Calculated properties

| crystal | symmetry | system | functional | remark | result |
|---|---|---|---|---|---|
| tetragonal LuBa$_2$Cu$_3$O$_6$ | P4/mmm | +2.4% [001] uniaxial strain, lateral dimensions fixed | PET-OMat-S (machine-learned potential) | - | energy relative to the unstrained cell 2.762 meV/atom; uniaxial stress, positive in tension 2.398 GPa |
| Rh5PtB6 | R32 | -1% biaxial strain in the (0001) plane | GGA-PBEsol | - | energy relative to the unstrained cell 1.928 meV/atom; mean in-plane stress, positive in tension -2.809 GPa |
| hexagonal Mg$_2$Ni | P6$_2$22 | -0.5% (11-20) biaxial strain | EAM (force field) | doubtful: it relaxed to a cell whose proportions differ from the given one's by over 8% | energy relative to the unstrained cell 0.224 meV/atom; mean in-plane stress, positive in tension -0.383 GPa |
| trigonal AuCu$_5$I$_6$ | P3m1 | +2% (11-20) biaxial strain, out-of-plane dimension fixed | MACE-MPA-0 (machine-learned potential) | - | energy relative to the unstrained cell 6.085 meV/atom; mean in-plane stress, positive in tension 1.613 GPa |
| cubic Y$_2$Zr$_2$O$_7$ | Fd-3m | -2.4% (001) biaxial strain, out-of-plane dimension fixed | r²SCAN | - | energy relative to the unstrained cell 21.01 meV/atom; mean in-plane stress, positive in tension -11.28 GPa |
| trigonal In$_3$GaTeSe$_3$ | P3m1 | [0001] axis strained uniaxially by -1% | PET-MAD-S 1.6+D3(BJ) (machine-learned potential) | - | energy relative to the unstrained cell 0.328 meV/atom; uniaxial stress, positive in tension -0.367 GPa |
| trigonal MgCd$_2$ZnS$_4$ | P3m1 | [11-20] axis strained uniaxially by +0.8% | PET-OMat-S (machine-learned potential) | - | energy relative to the unstrained cell 0.269 meV/atom; uniaxial stress, positive in tension 0.441 GPa |
| orthorhombic TiNiGe$_2$ | Pmn2$_1$ | [100] axis strained uniaxially by -0.75% | SevenNet-0 (machine-learned potential) | doubtful: it relaxed to a cell whose proportions differ from the given one's by over 8% | energy relative to the unstrained cell 0.208 meV/atom; uniaxial stress, positive in tension -0.617 GPa |